{"formula": "amorphous Al₂O₃ with 7.2×10¹⁴ OH/cm²", "case": "reaction C8H11O2Si* + H2 → C8H12O2Si + H* at a full inhibitor layer of trimethoxy(phenyl)silane (bound by SiPh(OMe)3 + H* → SiC8H11O2* + CH4O; 1.8 per nm²), 10 Pa gas pressure, 1.11 nm² cell", "xc": "transition-state theory on r²SCAN+rVV10", "remark": "this method missed its lab check on layers' densities and losses; a higher saddle may lie on the way; one patch of a glass that a learned potential made; the slab has a lower form", "log10(r_net / s⁻¹) per site at 150 °C, competing reactions neglected": -21.6, "log10(r_net / s⁻¹) per site at 250 °C, competing reactions neglected": -17.1, "log10(r_net / s⁻¹) per site at 350 °C, competing reactions neglected": -14.1, "log10(r_net / s⁻¹) per site at 450 °C, competing reactions neglected": -11.9}
{"formula": "clean (111) facet of Cu", "case": "reaction Ru(EtCp)2 → C14H17Ru* + H* (by C-H scission; Ru(EtCp)2 = bis(ethylcyclopentadienyl)ruthenium) at a full inhibitor layer of 1-hexene (bound by BuCHCH2 → C6H11* + ½ H2; 2.7 per nm²), 1.48 nm² supercell", "xc": "r²SCAN+rVV10", "remark": "not checked against measurements", "adsorbed-product state energy with respect to the isolated reactants [eV]": -0.03}